Calculated properties

PBE run on BeLiAs (P4/nmm) finished: calculated largest Eg near the Fermi energy = 1.020 eV, calculated HOMO-LUMO energy gap ΔEHL = 1.020 eV